Computed values

Crystal, Space group, Case, Theory, Cauchy shear stress at 1.4% shear strain [GPa], Cauchy shear stress at 3.5% shear strain [GPa], Cauchy shear stress at 7% shear strain [GPa], Cauchy shear stress at 10.5% shear strain [GPa], Cauchy shear stress at 14% shear strain [GPa], Cauchy shear stress at 17.5% shear strain [GPa]
InP, F-43m, "ordered alloy with Sb on 1 of 8 P sites, neutral In8P7Sb cell of symmetry F-43m, in shear on (111) along [11-2], other stresses relaxed", r²SCAN, 0.34, 0.83, 1.56, 2.18, 2.71, 3.13